Simulation summary

Calculations on a freestanding (100)-oriented antipolar Pbca HfO2 thin film with a thickness of 6 cation layers (Miller indices referred to a 10.0 × 5.2 × 5.0 Å cell, 4 H2O adsorbed per 26 Å² surface cell on each side) with r2SCAN+rVV10 (remark: not checked against measurements) yield a mean Bader charge on H2O at the surface with no bonds to cations of 0.00 e.
Calculations on a T-phase (P42/nmc) Hf0.5Zr0.5O2 (001) film with 6 layers of metal ions and vacuum on both sides (4 H2O adsorbed on each side of the slab per 26 Å² cell, Hf and Zr on alternating planes, indexed to a 3.6 × 3.6 × 5.2 Å bulk cell) with r2SCAN+rVV10 (remark: not checked against measurements; the film left that phase as it relaxed, and what it became depends on the search) yield a mean Bader charge on H2O at the surface with no bonds to cations of 0.00 e, a mean cation–H2O bond distance for 1-fold coordinated H2O at the surface of 2.30 angstrom and an average Bader charge on surface H2O species coordinated to 1 metal atom of 0.00 e.